First-principles data

With transition-state theory on optB88-vdW//r2SCAN+rVV10, we obtain for bis(ethylcyclopentadienyl)ruthenium adsorbed on a full inhibitor layer of butyl(dimethylamino)dimethylsilane (bound by SiMe2(nBu)(NMe2) → SiC8H20N* + ½ H2; 1.9 per nm²) on bare Ru(0001) (1.57 nm² cell) (remark: not checked against measurements; with estimated vibrations) an Arrhenius parameter E_a of molecular desorption at 250 °C of 0.99 eV, a log10 k_des (k_des in s⁻¹) for desorption of the intact molecule at 150 °C of 6.4, a log10 k_des (k_des in s⁻¹) for desorption of the intact molecule at 250 °C of 8.7 and a log10 k_des (k_des in s⁻¹) for desorption of the intact molecule at 350 °C of 10.2.
With r2SCAN+rVV10, we obtain for the reaction [C4H9S]* + Ru(tmm)(CO)3 → [C4H9S]Ru(tmm)(CO)2* + CO (Ru(tmm)(CO)3 = tricarbonyl(trimethylenemethane)ruthenium) at a full inhibitor layer of butanethiol (bound by BuSH → C4H9S* + H*; 0.7 per nm²) on dried amorphous SiO2, with strained, exposed Si and 1.4 free OH per nm² (1.45 nm² cell) (remark: an unconfirmed saddle; one patch of a glass that a learned potential made; the slab has a lower form) a d_TS(Ru–S), reacting atoms of 3.15 Å and a d_TS(Ru–C), reacting atoms of 2.73 Å.
Calculations on the reaction [C7H5O2]* + HfCl4 → Cl* + [C7H5O2]HfCl3* at a full inhibitor layer of benzoic acid (bound by PhCOOH + OH* → C7H5O2* + H2O; 5.0 per nm²) on non-crystalline HfO₂ with 6.7 surface OH groups per square nanometer (A = 1.19 nm², P = 10 Pa) with transition-state theory on optB88-vdW//r2SCAN+rVV10 (remark: not checked against measurements; from a constrained structure, not a true saddle; one patch of a glass that a learned potential made; the final products' energy is unknown; with estimated vibrations) yield a log10 of the site-normalised net rate (s⁻¹) at 150 °C, parallel reactions not considered of -39.3, a log10 of the site-normalised net rate (s⁻¹) at 250 °C, parallel reactions not considered of -32.0 and a log10 of the site-normalised net rate (s⁻¹) at 350 °C, parallel reactions not considered of -27.1.
With rev-vdW-DF2//r2SCAN+rVV10, we obtain for bis(ethylcyclopentadienyl)ruthenium adsorbed on a full inhibitor layer of thiophene (bound by thiophene → C4H3S* + ½ H2; 4.7 per nm²) on clean (111) facet of Cu (1.48 nm² supercell) (remark: not checked against measurements) a molecular adsorption energy, E(surface + molecule) − E(surface) − E(molecule) of -0.66 eV.
Calculations on TiI4 adsorbed on a full inhibitor layer of butanethiol (bound by BuSH → C4H9S* + ½ H2; 5.6 per nm²), less one molecule per cell, on TiN (100), bare (1.78 nm² supercell) with rev-vdW-DF2//r2SCAN+rVV10 (remark: not checked against measurements; the reference layer relaxed to a lower form) yield a molecular adsorption energy, E(surface + molecule) − E(surface) − E(molecule) of -0.50 eV.
With transition-state theory on rev-vdW-DF2//r2SCAN+rVV10, we obtain for the reaction PH2(tBu) → PH(tBu)* + H* (PH2(tBu) = (tert-butyl)phosphine) on Si0.5Ge0.5(100)-(2×1), with one Cl on each dimer atom (1.22 nm² cell, gas at 10 Pa) (remark: this method missed its lab check on sticking probabilities; a lower, reacted state exists; one random arrangement of the alloy; with estimated vibrations) a log10 of the surface reaction rate constant relative to the adsorbed state, k in s⁻¹, T = 250 °C of 3.6.
With transition-state theory on HSE06-D3(BJ)//r2SCAN+rVV10, we obtain for the reaction [C4H9S]* + Ru(EtCp)2 → EtCp* + [C4H9S]Ru(EtCp) (Ru(EtCp)2 = bis(ethylcyclopentadienyl)ruthenium) at a full inhibitor layer of butanethiol (bound by BuSH + OH* → C4H9S* + H2O; 5.5 per nm²), less one molecule per cell, on hydroxylated (0001) surface of wurtzite ZnO with 5.6 bridging OH groups per nm² (A = 1.44 nm², P = 10 Pa) (remark: not checked against measurements; from a constrained structure, not a true saddle; the polar slab has an unscreened field; with estimated vibrations) a log10 of the surface reaction rate constant relative to the adsorbed state, k in s⁻¹, T = 250 °C of -40.0.
Calculations on the reaction C6H11* + H2O → C6H12O + H* at a full inhibitor layer of 3-hexyne (bound by hexyne + H* → C6H11*; 2.7 per nm²) on W native oxide, modeled as a-WO₃ with 4.1 OH/nm² (1.46 nm² supercell) with rev-vdW-DF2//r2SCAN+rVV10 (remark: r2SCAN+rVV10 missed its lab check on layers' densities and losses; one patch of a glass that a learned potential made) yield an energy of the adsorbed products relative to the separated reactants of 0.00 eV, a reaction energy to the fully separated products, referenced to the separated reactants of 0.30 eV and an E_des of the gaseous product of 0.29 eV.